We ran hybrid DFT (HSE06) on a silicon interstitial defect in α-As2Te3 (space group C2/m, no. 12) (remark: a lower state may be missing; a further charge may be stable; a charge may not be stable; this method missed its lab check) and found that its highest stable charge state is 4 e.